DFT results

According to r2SCAN shifted to the HSE06 gap, LiCdPO$_{4}$ in No. 33 has a long-wavelength limit of the optical refractive index n$_{∞}$ of 1.68, an ε$_{∞}$ of 2.81, a refractive index at 589 nm of 1.69, a double refraction at long wavelengths of 0.010, a birefringence at 589 nm of 0.011 and an Abbe number V$_{d}$ of 65. According to r2SCAN+U+rVV10 shifted to the HSE06 gap, the thallium manganese chloride Tl$_{2}$Mn$_{2}$Cl$_{7}$ in No. 12 has a long-wavelength limit of the optical refractive index n$_{∞}$ of 2.68, an ε$_{∞}$ of 7.18, a refractive index at 589 nm of 2.05, a double refraction at long wavelengths of 1.381, a birefringence at 589 nm of 0.402 and an absorption threshold for vertical transitions at α = 1 μm⁻¹ of 0.73 eV.